First-principles data

Mn-Ga compound Mn₃Ga in P2₁/m by DFT-PBEsol (remark: doubtful) => a-axis lattice constant 5.034 Å, unit cell dimension b 4.143 Å, c-axis lattice parameter 5.035 Å